trigonal LiMgTi2TaC2O3 (space group P3m1, trigonal) by r2SCAN meta-GGA -> shear modulus 84 GPa, Young's modulus 217 GPa
cubic Lu3Sc4MgIr8 (space group Pm-3m, cubic) by r2SCAN meta-GGA -> shear modulus 80 GPa, Young's modulus 207 GPa
monoclinic NbVTe2Cl6O2F8 (space group Cm, monoclinic) by r2SCAN+rVV10 -> shear modulus 8 GPa, Young's modulus 22 GPa
trigonal CaCdS2 (space group P3m1, trigonal) by r2SCAN meta-GGA -> shear modulus 16 GPa, Young's modulus 44 GPa
orthorhombic KScVO4F (space group Pna21, orthorhombic) by r2SCAN meta-GGA -> shear modulus 32 GPa, Young's modulus 78 GPa
orthorhombic CaMg2WN4 (space group Pmn21, orthorhombic) by r2SCAN meta-GGA -> shear modulus 50 GPa, Young's modulus 132 GPa
triclinic V5O6 (space group P-1, triclinic) by r2SCAN+U -> shear modulus 100 GPa, Young's modulus 251 GPa
rhombohedral LiSc3As2TeS (space group R3m, rhombohedral) by r2SCAN meta-GGA -> shear modulus 38.8 GPa, Young's modulus 96.3 GPa